{"compound": "LaCo2Ni3", "space_group": "#65", "method": "r2SCAN meta-GGA", "magnetic moment per atom [μB/atom]": 0.73}
{"compound": "Cs2AmBr5", "space_group": "#62", "method": "r²SCAN+rVV10", "magnetic moment per atom [μB/atom]": 0.75}
{"compound": "Ti7W6O30", "space_group": "#1", "method": "r²SCAN+U", "magnetic moment per atom [μB/atom]": 0.01}
{"compound": "double perovskite Ba2GdNbO6", "space_group": "#87", "method": "r2SCAN meta-GGA", "magnetic moment per atom [μB/atom]": 0.70}
{"compound": "Li2YUF8", "space_group": "I-4", "method": "r²SCAN+U", "magnetic moment per atom [μB/atom]": 0.25}
{"compound": "Rb3Cu2MnBr8", "space_group": "#164", "method": "r²SCAN+U+rVV10", "magnetic moment per atom [μB/atom]": 0.29}
{"compound": "MgCoSn", "space_group": "#62", "method": "r2SCAN meta-GGA", "magnetic moment per atom [μB/atom]": 0.00}
{"compound": "MgNi4Cu", "space_group": "#216", "method": "r2SCAN meta-GGA", "magnetic moment per atom [μB/atom]": 0.26}